Computed values

Crystal	Space group	Method	Remark	Calculated band gap [eV]
Nd3ZnAlO7	P63, No. 173	HSE06	4f levels left out	4.9